Crystal, System, Method, Remark, Result
interstitial O near the SiO2/Al0.25Ga0.75N interfaces on both polar faces, "5.1 Å into the Al0.25Ga0.75N from interface 2, the N face, (000-1), of Al0.25Ga0.75N against SiO2, bonded to 2 Al + 2 Ga at charge +2, bonded to 3 Al at charge -2", TASK, one site in one model; a metastable level in HSE06; not converged with the cell's size; the same calculation in HSE06 missed its lab check, "E(-1/-2) − EV, with EV of Al0.25Ga0.75N 1.62 eV"
interstitial H near the Si3N4/Al0.25Ga0.75N interfaces on both polar faces, "in amorphous Si3N4, 5.7 Å from interface 2 with N-face Al0.25Ga0.75N(000-1), bonded to 1 N in charge state +1 and to 1 Si in charge state -1", TASK, "one site in one model; one charge is only metastable; its rebonding leaves an atom further out short of a bond; the defect moves or rebonds away from this site; the H stays a proton, with its electrons on the stack's own atoms; its depth differs with its charge; the same calculation in HSE06 missed its lab check", "E(0/-1) − EV, with EV of Al0.25Ga0.75N 0.22 eV"